Compound, Symmetry, System, Functional, Remark, Calculated band gap [eV]
Ca2B2SiO7, "P-42_1m, tetragonal", "under uniaxial strain of +2% in the [100] direction, other dimensions fixed", DFT (LDA), -, 5.60
Pd3Ni3Ag2AuIn6, "R3, rhombohedral", -, DFT-HSE06, -, 0.00
NiAgIr6, "P4/mmm, tetragonal", -, r²SCAN-L, -, 0.00
In3Al3P4As2, "P3m1, trigonal", +2% isotropic strain within the (0001) plane, DFT-r2SCAN, -, 1.40
Mg3BN3, P4/mmm, -2% biaxial strain in the (001) plane, DFT-HSE06, -, 1.55
CaLaGa4, "F-43m, cubic", using the CaLaAl4 cell parameters, DFT (LDA), -, 0.00
PbGeSi3, "Imm2, orthorhombic", -, DFT-HSE06, -, 0.39
SrO2 (strontium dioxide), "Pnma, orthorhombic", +1% isotropic strain within the (010) plane, DD-r²SCANH, -, 6.34
BaV3O8, P21/m, -, DFT-r2SCAN, -, 0.79
ilmenite-type CuVO3, "R-3, rhombohedral", uniaxial strain ε = +1.5% along [0001], r²SCAN-L, -, 0.66
Al2GaSe3, "C2/m, monoclinic", using the Al2GaS3 cell parameters, revM06, -, 3.43
C6H8Cl6Cu2N4, P-1, -1.6% biaxial strain in the (001) plane, M11, not the ground state, 8.21
ScInSe3, "P2_1/m, monoclinic", -, DFT-HSE06, -, 1.81
TiZn7, "Fm-3m, cubic", -, DFT-PBEsol, -, 0.00
VCo3, "P6_3/mmc, hexagonal", "-3% biaxial strain in (10-10), no Poisson relaxation", r²SCAN+rVV10, -, 0.00
Al4CO4 (aluminium tetraoxycarbide), "Cmc2_1, orthorhombic", +4.5% [010]/[100] shear strain, MGGAC, -, 4.67